At the HSE06 hybrid DFT level, Zn on Si's site next to interstitial Cu in diamond cubic Si [Fd-3m] (charge 0, spin 1/2, about Cs symmetry, nucleus: Si with 4 Si at 2.35 to 2.36 Å, 3.86 Å from the atom with the most spin, mean of 2 alike) shows a net spin on the atom (in its Voronoi cell) of 0.025 electrons, a net s spin on the atom (in its PAW sphere) of 0.001 electrons and a net p spin on the atom (in its PAW sphere) of 0.011 electrons. At the CCSD(T)//ωB97X-D3(BJ) level, gaseous LaH2(OH) (name: dihydrido(hydroxo)lanthanum) (remark: not checked against measurements) shows a vertical ionization energy of 8.59 eV, an adiabatic ionization energy (the cation is rearranged) of 6.18 eV, a vertical electron affinity of 0.60 eV, an adiabatic electron affinity of 0.69 eV and an anion vertical detachment energy of 0.77 eV. According to r2SCAN + Boltzmann transport with a constant relaxation time, ZrHg3 [Pm-3m] (r2SCAN structure) (remark: this method missed its lab check on Hall coefficients for a constant mean free path; the lattice has imaginary phonons at 295 K in one or more functionals; the mean Hall coefficient's sign depends on the scattering that is assumed) has an ordinary weak-field Hall coefficient at 295 K (negative if electron-like) of -2.62 ×10⁻¹⁰ m³/C. According to HSE06 ΔSCF on r2SCAN+rVV10 geometries, a C atom (in a molecule with no bond to the surface; bonded to 3 H and C) of intact adsorbed MeCHO on (101) face of alpha-cristobalite SiO2 carrying 4.9 hydroxyls per square nanometre as single silanols (coverage 0.61 per nm²) (remark: not checked against measurements; at best metastable, as a reacted form is lower) has a core-level C 1s binding-energy shift (relative to C bonded to 3 H and C in gaseous MeCHO) of -0.03 eV. According to ωB97M-V//PBE0-D3(BJ), the gas-phase reaction GaMe2(NEtMe) → GaMe2(NHMe) + C2H4 (remark: not checked against measurements) has an activation enthalpy at 298 K (one step) of 283.2 kJ/mol, a Gibbs energy of activation at 298 K and 1 bar (one step) of 283 kJ/mol, a Gibbs energy of activation at 500 K and 1 bar (one step) of 282 kJ/mol and a Gibbs energy of activation at 700 K and 1 bar (one step) of 282 kJ/mol. At the LAK level, ScPt2Sn [Fm-3m] (r2SCAN structure) (remark: the lattice has imaginary phonons at 295 K in one or more functionals) shows a mean Fermi velocity of 7.42 ×10⁵ m/s. At the CCSD(T)//ωB97X-D3(BJ) level, the gas-phase EI fragmentation pathway Co(CO)3 + e⁻ → [Co(CO)2]⁺ + CO + 2e⁻ (remark: not checked against measurements; some of this molecule's thresholds have a large triples correction; spin-contaminated) shows a thermochemical threshold energy at 0 K of 8.38 eV. At the HSE06-D3(BJ)//r2SCAN+rVV10 level, the etch reaction HfF4(s) + 4 HCl(g) → HfCl4(g) + 4 HF(g) of solid HfF4 [C2/c] (remark: only r2SCAN+rVV10 has a lab check's verdict) shows an overall reaction energy per atom removed of 2.87 eV. At the ωB97M-V//ωB97X-D3(BJ) level, the gas-phase dissociation Al(CF3)Cl⁺ (rearranged) → AlCl + CF3⁺ (remark: not checked against measurements) shows a dissociation energy at 0 K of 3.74 eV. At the TASK on r2SCAN geometries level, Te-doped GaAs (F-43m, 3.4×10²⁰ cm⁻³, 1.56% of As sites substituted) (periodic array of neutral dopants, at the undoped r2SCAN lattice, no spin-orbit coupling) (remark: not checked against measurements) shows a Fermi level above the conduction band edge (undoped host with as many electrons in rigid bands) of 0.539 eV and a density of states at the Fermi level (undoped host with as many electrons in rigid bands) of 2.5e+21 per eV per cm³. According to B2GP-PLYP-D3(BJ)//ωB97X-D3(BJ), gaseous MnCl3 (name: manganese trichloride) (remark: not checked against measurements; an electronic state is unsure) has a vertical ionization energy of 11.39 eV. At the r2SCAN+rVV10 level, La-substituted Al0.83Sc0.17N in the layered hexagonal phase, kept flat, with La at 16.7% cation-site occupancy (stress-free, one quasi-random Al32Sc8La8N48 cell) (remark: not checked against measurements) shows an energy relative to the wurtzite phase of 216.4 meV per formula unit. At the DFT-LDA level, polar orthorhombic ZrO2 (space group Pca2₁) ((011) film at -3% biaxial strain, single domain, axis 1 the long one and 3 along the polarization as counted from fluorite) (remark: not checked against measurements) shows an elastic constant C11 of 463 GPa, an elastic constant C22 of 441 GPa, an elastic constant C33 of 378 GPa, an elastic constant C23 of 151 GPa, an elastic constant C13 of 160 GPa and an elastic constant C12 of 207 GPa. According to LC-ωPBE-D3(BJ)/SMD//B3LYP-D4, hydrolysis of the Ge–O bond of Ge(OH)3-OSiH3 (a cluster model of SiGe oxide) in aqueous solution (3 further explicit waters, in pure water, associative path) (remark: this method missed its lab check; in ωB97M-V/SMD it lies below a neighboring minimum, so is no barrier from that side) has a Gibbs energy of the second transition state relative to the separated reactants (2 H transfers, 25 °C) of 49.1 kJ/mol, a Gibbs energy of the third transition state relative to the separated reactants (H transfer, 25 °C) of 48.7 kJ/mol and a Gibbs energy of the fourth transition state relative to the separated reactants (Ge-O breaks, 25 °C) of 47.6 kJ/mol. At the scalar-relativistic r2SCAN level, an isolated pair of neutral Rb and Sr atoms (lowest electronic state found, positive if the Sr end is positive) shows a dipole moment (0.3 Å apart) of -0.62 D, a dipole moment (0.35 Å apart) of 0.03 D, a dipole moment (0.4 Å apart) of 0.14 D, a dipole moment (0.45 Å apart) of 0.06 D, a dipole moment (0.5 Å apart) of -0.23 D and a dipole moment (0.6 Å apart) of -0.44 D. According to ωB97M(2)//PBE0-D3(BJ), the gas-phase reaction Al(acac)I2 → Al(CH3)I2 + CH3C(O)CHCO (acac: acetylacetonate) (remark: not checked against measurements) has a reaction enthalpy at 298 K of 350.6 kJ/mol.